r²SCAN, with a whole hole gives Sr4N2Cl5 (Immm) a cross-section at the first peak of the N K edge with a whole hole of 0.289 Mb, a first peak of the N K edge with a whole hole of 396.75 eV, a first inflection of the N K edge with a whole hole of 396.3 eV and a tallest peak of the N K edge with a whole hole of 401.1 eV.

r²SCAN, with a whole hole predicts that La4NCl5 (C2/m) has a cross-section at the first peak of the N K edge with a whole hole of 1.034 Mb, a first peak of the N K edge with a whole hole of 397.35 eV, a first inflection of the N K edge with a whole hole of 396.7 eV and a tallest peak of the N K edge with a whole hole of 400.3 eV.